Computed values

r²SCAN+rVV10 predicts that polar orthorhombic (Pca21) HfO2 with Ce on 6.25% of the cation sites (clamped to the polar phase's (111) plane at -1% biaxial strain, in its own lowest orientation, one quasi-random Hf30Ce2O64 cell) (remark: not checked against measurements) has an energy relative to the polar orthorhombic Pca2_1 film of 0.0 meV per formula unit.